Ca1 Ge1 Rh3 Sn1 (P6̄m2, #187); PET-OMat-S (machine-learned potential); mean atomic volume: 19 Å3/atom
Ca1 Cl1 I1 (C2/m, #12), under uniaxial strain of -3% in the [001] direction; rVV10; strain energy E_s: 2.993 meV per atom; uniaxial stress (+ tensile, − compressive): -0.932 GPa